Calculated properties

silicon carbodiimide nitride (Si₂CN₄) [Aea2, no. 41], Ta-for-C substitution / HSE06 hybrid DFT / distance from the Ta atom to its nearest neighbour, N (charge +2): 1.78 Å / displacement of the Ta atom from the lattice site (charge +2): 2.04 Å / distance from the Ta atom to its nearest neighbour, N (charge +1): 1.79 Å / displacement of the Ta atom from the lattice site (charge +1): 1.21 Å / distance from the Ta atom to its nearest neighbour, N (charge -1): 1.84 Å / displacement of the Ta atom from the lattice site (charge -1): 1.21 Å